Simulation summary

[GGA-PBEsol] WMoSi4 (C2/m, #12), (100)-oriented surface, 3.9 Å film: N(E) within ~0.2 eV of EF = 1.178 states/eV per atom
[GGA-PBEsol] SnCu, (10-10) film, about 7 Å thick, with Al for the outermost Sn: N(E) within ~0.2 eV of EF = 0.438 states/eV per atom
[DFT-LDA] Nb3W2Mo (P3m1, #156): N(E) within ~0.2 eV of EF = 0.619 states/eV per atom
[GGA-PBEsol] TiZrN2 (P4/mmm, #123): N(E) within ~0.2 eV of EF = 0.401 states/eV per atom, ⟨vF⟩ = 7.531 10⁵ m/s